Simulation summary

AuAl in P63/mcm, (0001) surface, 4.8 Å film by DFT (r2SCAN) (remark: doubtful) → density of states within about 0.2 eV of the Fermi level 0.341 states/eV per atom
ordered Mg0.5Hg0.5Se0.5Te0.5 in Pmm2, Va_Mg^{0}, 32-atom supercell, referenced to the pure elements by hybrid DFT (HSE06) (remark: doubtful: it includes the strain energy of another functional's geometry) → defect formation energy 4.74 eV
LaNiCuAl2 in P4/nmm, (100) surface, 6.3 Å film by DFT (PBEsol) → surface energy 1.41 J/m²
RhCu5 (100) in Cmmm, 7.3 Å slab by DFT (PBEsol) → work function 4.88 eV
Zn6S5Se (10-10) in P31m, 11.4 Å slab by GAM → calculated smallest direct gap 2.740 eV
Cr23C6 in Fm-3m, Rh substituting for Cr (3-fold site), 1 in 23 by DFT (PBEsol) → density of states within about 0.4 eV of the Fermi level 0.881 states/eV per atom
Hf2ZrTiN2 in Amm2, neutral Hf-on-Zr antisite, 24-atom cell, from the pure elements by BEEF-vdW (remark: doubtful: it includes the strain energy of another functional's geometry) → defect formation energy -0.01 eV
Zr3Nb2CN4 in Cm, Va_Zr^{0} (site 2 of 3), 30-atom supercell, referenced to the pure elements by SevenNet-l3i5 (machine-learned potential) → defect formation energy 2.49 eV
SrPdTe in P63/mmc, I substituting for Te, 1 in 18 by DFT (PBEsol) (remark: doubtful) → substitution energy 1.20 eV
Pd2PtSn2 in Cmc21, (100) surface, 8.6 Å film by r2SCAN+D3(BJ)-ATM → surface energy 1.43 J/m²
Ta3MoSi2C6 in P3m1, Va_C^{0} (site 2 of 6), 48-atom supercell, referenced to the pure elements by DFT (PBEsol) → defect formation energy 0.64 eV
Rb2CdF2Cl2 in I4/mmm by hybrid DFT (HSE06) → energy of formation -2.21 eV per atom